Computed values

We ran r²SCAN+rVV10 on FGeN in Cmc21, No. 36 and found that its computed bandgap in the monolayer limit is 3.84 eV.